DFT results

- Cu4CoSn2S7 [C2]: PBEsol (remark: not the ground state) bulk modulus 81 GPa
- Sr2CdO3 [P-3m1], (10-10) surface, 12.3 Å film: HSE06 IP 4.67 eV
- CaSnN2 [R-3m], neutral interstitial lithium atom (Li_{i}), supercell size: 28 atoms, reference: pure elements: r2SCAN E_form 3.50 eV
- Mg5HgO6 [C2/m]: RPA@r2SCAN E_f -2.51 eV atom⁻¹